First-principles data

r2SCAN+rVV10 run on amorphous Al2O3 surface bearing 7.2 OH groups per nm², MoCl5 adsorbed on a full inhibitor layer of (dimethylamino)dimethyl(octyl)silane (bound by SiMe2(nOct)(NMe2) + H* → SiC10H23* + C2H7N; 2.7 per nm²), less one molecule per cell,, 1.11 nm² cell (remark: energies may be too low, as the slab itself rearranged; it binds more strongly between the inhibitors; one patch of a glass that a learned potential made; the slab has a lower form) finished: shortest distance from the molecule's Cl to the surface's H = 2.26 Å, vertical distance of the precursor's Mo above the undisturbed layer's highest heavy atom = -2.4 Å, net molecular charge in the adsorbed state (Bader partitioning) = -0.07 e